Computed values

a learned potential, on a structure that the potential relaxed and DFT didn't predicts that Li$_2$VPO$_4$F$_2$ (No. 5) has a volume by a learned potential, on a structure that it relaxed and DFT didn't of 9.67 Å³ per atom, a formation energy by a learned potential, on a structure that it relaxed and DFT didn't of -2.851 eV per atom and an energy above rivals by a learned potential, on a structure that it relaxed and DFT didn't of 11 meV per atom.
r2SCAN predicts that Ba$_6$NiZn$_3$ (No. 12) has a largest atomic moment of 0.08 μB, a magnetisation of 0.02 T, a size of the spin polarisation at Fermi level of 9 % and a lead of parallel spins over the best other order of 105 meV per magnetic atom.
r2SCAN predicts that Li$_2$HSCl (No. 62) has a theoretical least direct gap of 4.95 eV.
r2SCAN+U predicts that spinel NiFeAlO$_4$ (No. 74) has a volume of 9.9 Å³ per atom.
r2SCAN gives FeCoNi$_2$Al$_4$ (No. 123) a net moment of 0.44 μB per atom.
derived from the RPA on formation and cohesion (on PBEsol's orbitals) gives MgS2 (Pa-3) a formation energy per S atom by the RPA of -1.75 eV.
r2SCAN+rVV10 predicts that Sr2PbSnS4 (P2/m) has a volume of 26.5 Å³ per atom.
r2SCAN predicts that Hf$_2$C (No. 227) has a density of 12.41 g/cm³, an energy above competing phases of 8 meV/atom, a cohesive energy of 7.55 eV/atom and a states at Fermi level of 0.32 per eV per atom.
r2SCAN+U gives Mn$_2$OBr$_2$ (No. 119) a theoretical band gap of 2.43 eV.
r2SCAN+U predicts that MgAlCrO$_4$ spinel (No. 74) has a largest atomic moment of 2.44 μB, a magnetisation of 0.00 T and a lead of parallel spins over the best other order of -15.6 meV per magnetic atom.
PBE predicts that Mg$_2$Co (No. 140) has a density of 3.44 g/cm³, an energy above competing phases of 63 meV/atom, a cohesive energy of 2.62 eV/atom and a states at Fermi level of 0.52 per eV per atom.
r2SCAN+D4 predicts that HgIBr (No. 36) has a lattice energy of 78.0 kJ/mol and a lattice energy without the dispersion term of 50.7 kJ/mol.
r2SCAN gives Lu$_2$CoTcO$_6$ (No. 11) an energy of formation of -2.65 eV per atom.
r2SCAN+U+rVV10 gives LiV$_2$O$_3$(OH) (No. 11) a volume of 8.9 Å³ per atom.
HSE06 predicts that CaHfCl$_6$ (No. 149) has a theoretical least direct gap of 5.60 eV.
HSE06+D3 gives Cu$_7$Al$_7$Cr$_6$Se$_{20}$ (No. 5) a net moment of 0.60 μB per atom.